Compound	System	Functional	Remark	per-cell infrared absorption intensity for light polarized normal to the surface [km/mol]
a-SiO$_{2}$ (4.1 OH/nm²)	band of the bend of OH bonded to Si (mixed with the Si-O stretch of OH bonded to Si; one mode per cell) at the reacting site after the step O-H* + SiHCl3 → O-SiHCl2* + HCl, slab model with a cell area of 1.5 nm²	rev-vdW-DF2	not checked against measurements; one small patch, and a learned potential made the glass; the product may have lower forms	71
clean 2×1-reconstructed Si(001) surface	band of the Si-O stretch of OH bonded to Si (mixed with the motion of the slab's own bonds; bend of OH bonded to Si; the higher in wavenumber of 2 such; one mode per cell) at the reacting site after the step H2O(g) → OH* + H* (at the two atoms of one dimer (bare Si and bare Si)), slab model with a cell area of 2.4 nm²	GGA-PBEsol	not checked against measurements; the product may have lower forms	1.2